Calculated properties

With DFT-HSE06, we obtain for the (001) surface plane of α-Cu3V2O8 (film 6.1 angstroms in thickness) a surface energy γ of 0.47 J/m^2.
Calculations on Rb2PdO2 in Cmc2_1, orthorhombic with MS1 (remark: doubtful: it includes the strain energy of another functional's geometry) yield a formation enthalpy of -1.05 eV/atom.
With DFT (LDA), we obtain for LaScTi2O6 in R3, rhombohedral (remark: doubtful: it includes the strain energy of another functional's geometry) a formation enthalpy of -3.49 eV/atom.
With HSE06+D3, we obtain for a 2D form of α-MgCl2 (1L) a calculated direct band gap of 7.498 eV and a hole eff. mass (directional harmonic avg.) of 0.943 m_e. As measured, bulk MgCl2 (R-3m) has a band gap of 9.2 eV.
With GW (G0W0 from r2SCAN), we obtain for Fe substituting for Si in 3C-SiC in F-43m (1 in 27) a calculated highest occupied to lowest unoccupied eigenvalue gap of 0.796 eV.
With GW (G0W0 from r2SCAN), we obtain for AgIn2PSe2 in I-4m2, tetragonal a calculated band gap of 0.68 eV.
Calculations on Li2CaAg2As2 in R-3m with MS-B86bl yield an electronic density of states near the Fermi level (within about 0.4 eV) of 0.105 states/eV per atom.
With DFT-r2SCAN, we obtain for MoPd7 in I4/mmm, tetragonal an electronic density of states near the Fermi level (within about 0.2 eV) of 0.846 states/eV per atom.